Computed values

ZrSiC2 (P3m1) was studied in r²SCAN, where its volume per atom equals 13 Å^3/atom.